1. single niobium adatom at a close-packed step of V(110): DFT-PBEsol distance to the nearest V atom at the step's foot 2.41 Å, Bader atomic charge at the step foot -0.23 e, magnitude of the Hirshfeld-partitioned spin moment at the step foot 0.00 μ_B